Crystal; Space group; Theory; Result
Ag₇AuSn₂Sb₂; No. 42; DFT-PBEsol; atomic volume 20.1 Å³ per atom
Ba2SnBiO6; Fm-3m; LDA (VWN); mean density of states in a window of roughly ±0.2 eV centred on EF 0.112 states/eV per atom